[HSE06 on r2SCAN geometries] InP (F-43m), H_i at the 30° In-core Shockley partial, Burgers vector 1/6⟨112⟩, line along ⟨110⟩, glide plane (111), core structure: glide set, with its core atoms paired along the line, one defect per 16.7 Å of line (remark: not checked against measurements): thermodynamically stable defect charge state at the core, EF at 65% of the band gap above the VBM = 1 e, equilibrium charge state q in the bulk for EF = E_VBM + 65% of Eg = 1 e, +1/-1 charge-state transition energy in the bulk crystal, away from the dislocation, referenced to the bulk valence band edge = 1.33 eV
[HSE06 on r2SCAN geometries] Ge (Fd-3m), Te_Ge at the perfect screw dislocation, Burgers vector 1/2⟨110⟩, line along ⟨110⟩, core structure: glide set, reconstructed with a double period, one defect per 16.1 Å of line (remark: not checked against measurements; an electronic state is unsure): thermodynamically stable defect charge state at the core, EF at 48% of the band gap above the VBM = 0.00 e, equilibrium charge state q in the bulk for EF = E_VBM + 48% of Eg = 2 e, charge transition level ε(+1/0) at the dislocation core, relative to the bulk VBM = 0.22 eV, +2/+1 charge-state transition energy in the bulk crystal, away from the dislocation, referenced to the bulk valence band edge = 0.60 eV
[DFT (r2SCAN)] one Ca interstitial in phosphorus-doped silica glass with one P per eight Si, EF − E_VBM = Eg/2 (remark: not checked against measurements; the glass is a bond-switching model; no lower charge was tried): most stable charge state = 0.00 e
[PBEsol on r2SCAN geometries] amorphous Zn2SiO4 with one added In atom, EF − E_VBM = Eg/2 (remark: not checked against measurements; a learned potential made the glass): most stable charge state = 3 e
[HSE06 on r2SCAN geometries] GaP (F-43m), In substituting for Ga at the P core of a 90° Shockley partial, Burgers vector 1/6⟨112⟩, line along ⟨110⟩, glide plane (111), core structure: glide set, with the double-period reconstruction, one defect per 15.4 Å of line (remark: not checked against measurements): most stable charge state at the dislocation core with the Fermi level at mid-gap = -2 e, most stable charge state in the bulk with the Fermi level at mid-gap = 0.00 e
[HSE06 on r2SCAN geometries] Si (Fd-3m), substitutional Nb on the Si site at the 90° Shockley partial dislocation, Burgers vector 1/6⟨112⟩, line along ⟨110⟩, glide plane (111), core structure: glide set, with the single-period reconstruction, one defect per 15.4 Å of line (remark: not checked against measurements): most stable charge state at the dislocation core with the Fermi level at mid-gap = 0.00 e, most stable charge state in the bulk with the Fermi level at mid-gap = 0.00 e, charge transition level ε(+1/0) at the dislocation core, relative to the bulk VBM = 0.23 eV, charge transition level ε(0/-1) at the dislocation core, relative to the bulk VBM = 0.71 eV, +1/0 charge-state transition energy in the bulk crystal, away from the dislocation, referenced to the bulk valence band edge = 0.40 eV, 0/-1 charge-state transition energy in the bulk crystal, away from the dislocation, referenced to the bulk valence band edge = 0.66 eV
[HSE06 on r2SCAN geometries] GaAs (F-43m), Cu interstitial at the Ga-core Lomer dislocation, Burgers vector 1/2⟨110⟩, line along ⟨110⟩, glide plane (001), core structure: 5/7 ring, one defect per 16.0 Å of line (remark: not checked against measurements; the crystal between the cell's cores is strongly sheared): thermodynamically stable defect charge state at the core, EF at 47% of the band gap above the VBM = 1 e, equilibrium charge state q in the bulk for EF = E_VBM + 47% of Eg = 1 e
[r2SCAN+rVV10 on r2SCAN geometries] amorphous Y2Si2O7 with one added La atom, EF − E_VBM = Eg/2 (remark: not checked against measurements; a learned potential made the glass): most stable charge state = 3 e